DFT results

According to RPBE ΔSCF on r2SCAN+rVV10 geometries, a surface Ru atom (bonded to H, 6 Al and 4 Ru, and to C and Al of the adsorbate; 0.2 Å above the adsorbate-free surface's top heavy atom) beside intact adsorbed AlEt3 on pristine RuAl (110) facet (surface coverage 1.00 nm⁻²) (remark: its lab check passed, but had no case like this; its calibration, in a metal, may not carry over) has a Ru 3d5/2 core-electron binding energy (CEBE) from E_F on a scale anchored to one measured line of 278.86 eV.
At the r2SCAN ΔSCF on r2SCAN+rVV10 geometries level, a surface Ru atom (bonded to 9 Ru, and to Cl of the adsorbate; level with the adsorbate-free surface's top heavy atom; one of 3 alike) beside the adsorbed product of the step HfCl4 → HfCl3* + Cl* on pristine Ru(0001) (surface coverage 0.99 nm⁻²) (remark: its lab check passed, but had no case like this; the product may have lower forms) shows a Ru 3d5/2 core-electron binding energy (CEBE) from E_F on a scale anchored to one measured line of 279.74 eV, an E_B(Ru 3d5/2) − E_B(substrate Ru 3d5/2) of -0.26 eV, an initial-state term of ΔE_B(Ru 3d5/2) relative to the substrate line of -0.19 eV and a final-state term of ΔE_B(Ru 3d5/2) relative to the substrate peak of -0.07 eV.